Computed values

When an In atom (with a share of the trapped electrons; neighbours O at 2.06, 2.20, 2.27 and 2.54 Å; nearest metal In at 2.88 Å; 1.86 Å from the defect) at an O vacancy (charge 0; the missing O was bonded to 3 In; nearest metals In at 1.9 Å, In at 2.0 Å, In at 2.1 Å, Zn at 2.9 Å and Ga at 3.4 Å) in a-InGaZnO4 (cooling rate 3 K/ps) is calculated with r2SCAN (remark: a learned potential made the glass), the gain ΔN_s in sphere-integrated s-state occupation, referenced to the same atom in the defect-free system is 0.15. When the reaction Hf-O + H2O → Hf-OH + H-O of one molecule with one Hf-O bond in HfO2 in non-crystalline form (at one 2.2 Å bond picked as typical, with the attacked Hf bonded to 6 O, and the leaving O to 4 Hf at angles of 99°, 102° and 105° to the bond) is calculated with transition-state theory on r²SCAN+rVV10 (remark: not checked against measurements; a learned potential made the glass; other bonds change too; the search is unsure in glasses with a metal; includes the molecule's move from another atom, where it may react more easily; rough, as the saddle's unstable mode wasn't resolved; the attacked bond doesn't fully break; a higher saddle may lie on the way; no tunnelling or back reaction), the log10 rate coefficient (s⁻¹, molecule already at the bond, 400 °C) is -9.1 and the log10 rate coefficient (s⁻¹, molecule already at the bond, 900 °C) is 0.4.